DFT results

Cu$_{2}$PtRhTe$_{8}$ (space group C2/m, No. 12) by vdW-DF2 → density of states within about 0.4 eV of the Fermi level 0.488 states/eV per atom
SnGe8Pb3 (space group Pmm2) by HLE17 → density of states within about 0.4 eV of the Fermi level 0.146 states/eV per atom
ScPdCu4 (space group F-43m) by SCAN+rVV10 → density of states within about 0.4 eV of the Fermi level 0.517 states/eV per atom
Pt$_{10}$RhIr (space group I4/mmm, No. 139), at 3 GPa by PBEsol → density of states within about 0.4 eV of the Fermi level 1.443 states/eV per atom
GaZn$_{2}$SrGe (space group Fmm2, No. 42) by HSE06 → density of states within about 0.4 eV of the Fermi level 0.194 states/eV per atom
Ag$_{4}$Sc (space group I4/m, No. 87) by MS0 → density of states within about 0.4 eV of the Fermi level 0.305 states/eV per atom
Al$_{2}$RhRu$_{2}$Ti (space group P2/m, No. 10) by HISS → density of states within about 0.4 eV of the Fermi level 0.234 states/eV per atom
AuIn$_{4}$SbAs$_{4}$ (space group Imm2, No. 44) by r²SCAN → density of states within about 0.4 eV of the Fermi level 0.359 states/eV per atom, highest zone-centre vibration of the computed cell 216.7 cm⁻¹